Sn2BiKBr8 (space group P2/m, #10)
functional: r2SCAN shifted to the HSE06 gap + spin-orbit coupling
refractive index at 589 nm (along b): 2.51
refractive index at 589 nm (at 38° from a): 2.92
refractive index at 589 nm (at 39° from c): 3.16